Q: What does r2SCAN+rVV10 give for La in place of Hf at the 180° domain wall on (100) in polar orthorhombic (Pca21) Hf0.5Zr0.5O2 (with the tetragonal pattern kept and the polar layers in register, cations ordered in planes that alternate along c, charge -1, defect at (0, 0, 0) of the non-polar parent's cell, one defect per 51 Å² of wall)?
A: The shortest bond of La (at its best place at the wall) is 2.24 Å, the Bader charge of La (at its best place at the wall) is 2.14 e, the shortest bond of La (in its preferred domain) is 2.21 Å and the Bader charge of La (in its preferred domain) is 2.14 e.

Q: What does DFT (r2SCAN) give for a Ga atom (bonded to 4 O; 3.81 Å from the defect) at an O vacancy (charge 0; the missing O was bonded to 1 In and 2 Ga; nearest metals Ga at 1.5 Å, Ga at 1.7 Å, In at 2.4 Å, In at 3.2 Å and Ga at 3.6 Å) in a-InGaZnO4 cooled at a rate of 3 × 10¹² K/s (remark: such values missed their lab check; a learned potential made the glass)?
A: The quadrupole coupling C_Q of ⁷¹Ga is 27.0 MHz and the field-gradient asymmetry η is 0.43.

Task: estimate the transition-state theory on r2SCAN+rVV10 result for the reaction Ru(tmm)(CO)3 → Ru(tmm)(CO)2* + CO (Ru(tmm)(CO)3 = tricarbonyl(trimethylenemethane)ruthenium) at a full inhibitor layer of bis(dimethylamino)dimethylsilane (bound by SiMe2(NMe2)2 + H* → SiC4H12N* + C2H7N; 0.7 per nm²) on methylated amorphous SiO2 (a model of SiOCH), with 2.8 Si-CH3 and 1.4 OH per nm² (1.45 nm² cell, gas at 10 Pa) (remark: not checked against measurements; from a constrained structure, not a true saddle; one patch of a glass that a learned potential made; the constraint may raise the top; the slab may have a lower form; with estimated vibrations).
Answer: log10 of the net rate per site in s⁻¹, ignoring competing reactions (150 °C) -26.6, log10 of the net rate per site in s⁻¹, ignoring competing reactions (250 °C) -21.6 and log10 of the net rate per site in s⁻¹, ignoring competing reactions (350 °C) -18.2

Task: estimate the r2SCAN + dilute-defect thermodynamics result for Al2Ti (Cmmm) (Al content 0.2 at.% above stoichiometry, b axis longer than a) (remark: this method missed its lab check on diffusion in compounds; a lower path may exist; uses lower magnetic states in which it wasn't relaxed).
Answer: effective activation energy at 300 °C of diffusion by the divacancy, formation plus migration (along a) 4.23 eV and effective activation energy at 300 °C of diffusion by the Ti interstitial, formation plus migration (along a) 6.26 eV

Q: What does rev-vdW-DF2 give for the band of the bend of SiH bonded to three Si (4 modes per cell) at the reacting site before the step SiH2Cl2(g) → SiH2Cl* + Cl* (at two bonded surface atoms (bare Si and bare Si)) on otherwise H-covered Si(110) (1.3 nm² cell)?
A: The harmonic wavenumber (intensity-weighted mean) is 606 cm-1.

Task: estimate the transition-state theory on ωB97M-V//r2SCAN+rVV10 result for the ligand transfer F* + SnCl4 → Cl* + SnFCl3, which hands Cl to a top Al atom (originally bonded to 2 O and 2 F) on a-Al2O3 surface, F surface density 7.2 nm⁻² (1.11 nm^2 surface supercell) (remark: r2SCAN+rVV10 missed its lab check on barriers; a higher saddle may lie on the way; a lower path may exist; one patch of a glass that a learned potential made; the products lie above the transition state; the surface is metastable, as it has a lower form).
Answer: log10 of the rate of crossing the barrier in s⁻¹ (from the gas at 1 Torr, per free site, 150 °C) -1.4, log10 of the rate of crossing the barrier in s⁻¹ (from the gas at 1 Torr, per free site, 250 °C) -1.2, log10 of the rate of crossing the barrier in s⁻¹ (from the gas at 1 Torr, per free site, 350 °C) -1.0, log10 of the rate constant of crossing the barrier in s⁻¹ (from the adsorbed state, 150 °C) 2.2, log10 of the rate constant of crossing the barrier in s⁻¹ (from the adsorbed state, 250 °C) 4.0 and log10 of the rate constant of crossing the barrier in s⁻¹ (from the adsorbed state, 350 °C) 5.3

Task: estimate the scalar-relativistic PBE0 result for an isolated pair of neutral V and Te atoms (lowest electronic state found, relative to the separate atoms) (remark: not checked against measurements).
Answer: interaction energy (2.2 Å apart) -2.640 eV

Task: estimate the r2SCAN-D4/SMD//B3LYP-D4 result for the aqueous cleavage of the Si-N bond of Si(OH)3-N(SiH3)2 (a cluster model of silicon nitride) by HF2⁻ (3 further explicit waters, etchant at 1 mol/L, associative path) (remark: this method missed its lab check; the change with temperature is unreliable; ωB97M-V's Si-N barriers are far below those from measured etch rates).
Answer: log10 of the Eyring rate per bond in s⁻¹ (80 °C, 1 mol/L of etchant) 3.6

Task: estimate the DFT-PBEsol result for LiZrSe2 (P-3m1) (r2SCAN lattice parameters and atomic positions) (remark: the lattice has imaginary phonons at 295 K in one or more functionals).
Answer: product ρλ of resistivity and mean free path (constant mean free path, along a) 12.6 ×10⁻¹⁶ Ω m², product ρλ of resistivity and mean free path (constant mean free path, along c) 72.7 ×10⁻¹⁶ Ω m² and product ρλ of resistivity and mean free path (constant mean free path, from the conductivity's mean over directions) 17.4 ×10⁻¹⁶ Ω m²

Q: What does CCSD(T)//ωB97X-D3(BJ) give for bond scission in a free BF(OH2) molecule to form BF and H2O (remark: not checked against measurements; the neutral has a lower form)?
A: The bond dissociation energy at 0 K is 0.03 eV.

Q: What does r2SCAN+rVV10 give for AlN with dual cation substitution by Zn (16.7%) and Hf (16.7%) in the layered-hexagonal (h-BN-type) phase, layers held planar (no applied stress, one SQS realization with cell contents Al32Zn8Hf8N48)?
A: The effective coordination number of Al is 4.4, the mean bond length of Al is 1.954 Å, the effective coordination number of Zn is 4.5, the mean bond length of Zn is 2.081 Å, the effective coordination number of Hf is 4.7 and the mean bond length of Hf is 2.084 Å.

Q: What does r2SCAN + T-matrix and Boltzmann transport give for a Mg atom occupying a Be lattice site in wurtzite BeO (defect charge q = 0, n_def = 1 × 10^20 cm^-3, orientation-averaged) (remark: this method missed its lab check)?
A: The reduction of the lattice thermal conductivity at 300 K is 44 % and the added thermal resistivity at 300 K is 2.2 m K/kW.

Q: What does scalar-relativistic Hartree-Fock give for an isolated system of one neutral nickel atom and one neutral arsenic atom (energies in the center-of-mass system, collision at zero impact parameter, lowest state found) (remark: not checked against measurements)?
A: The distance of closest approach (at 3 eV) is 1.852 Å, the distance of closest approach (at 10 eV) is 1.538 Å, the distance of closest approach (at 30 eV) is 1.267 Å, the distance of closest approach (at 100 eV) is 1.004 Å, the distance of closest approach (at 300 eV) is 0.787 Å and the distance of closest approach (at 1000 eV) is 0.563 Å.

Q: What does PBE0-D3(BJ) on r2SCAN+rVV10 geometries give for the reaction Si-O + HCl → Si-Cl + H-O of one molecule with one Si-O bond in amorphous-phase Si2N2O (at one 1.63 Å bond selected for low transition-state and product energies, attacked Si coordinated by 3 O and 1 N, leaving O by 2 Si, Si–O–Si angle 120°) (remark: a learned potential made the glass)?
A: The calculated gap of the cell at Γ (before the molecule comes) is 5.91 eV and the calculated gap of the cell at Γ (with the molecule beside it, before it reacts) is 5.94 eV.

Q: What does transition-state theory on r2SCAN+rVV10 give for an individual Mo ad-atom on Mo(110) whose topmost layer has one in four atoms replaced by Sb (remark: not checked against measurements; the added element's arrangement is assumed; the prefactor is assumed, and may be tenfold off)?
A: The rate per path of exchange with a surface atom (25 °C) is 2.4e+06 s⁻¹, the rate per path of exchange with a surface atom (100 °C) is 5.9e+07 s⁻¹, the rate per path of exchange with a surface atom (250 °C) is 2.4e+09 s⁻¹ and the rate per path of exchange with a surface atom (400 °C) is 2e+10 s⁻¹.

Task: estimate the scalar-relativistic Hartree-Fock result for an isolated system of one neutral aluminum atom and one neutral tungsten atom (lowest state identified, spin-unrestricted SCF) (remark: unlike r2SCAN's).
Answer: net number of unpaired spins (0.6 Å apart) 3, net number of unpaired spins (0.7 Å apart) 3, net number of unpaired spins (0.8 Å apart) 3, net number of unpaired spins (0.9 Å apart) 3, net number of unpaired spins (1.6 Å apart) 5 and net number of unpaired spins (1.8 Å apart) 5